crystal & symmetry & system & method & remark & result \\
\hline
diamond cubic elemental silicon & - & Te-vacancy complex ($\mathrm{Te_{Si}}$–$\mathrm{V_{Si}}$), charge +1, spin 1/2, about Cs symmetry, nucleus: Si with 4 Si at 2.35 to 2.36 Å, 5.9 Å from the atom with the most spin & HSE06 & - & Voronoi atomic spin population ρ 0.015 electrons; atomic s spin population ρ$_{s}$ (PAW sphere) 0.001 electrons; N$_{p}$↑ − N$_{p}$↓ in the atom's PAW sphere 0.005 electrons \\
4H-carborundum & P6$_{3}$mc & carbon–silicon divacancy ($\mathrm{V_{C}}$–$\mathrm{V_{Si}}$), 4H polytype, charge 0, spin 1, on the hexagonal site of Si and the quasi-cubic site of C, about Cs symmetry, nucleus: Si with 4 C at 1.83 to 1.91 Å, 1.83 Å from the atom with the most spin, mean of 2 alike, the 2nd highest in isotropic coupling's size of 3 such & PBEsol on HSE06 geometries & the ground state is unsure & Voronoi atomic spin population ρ 0.008 electrons \\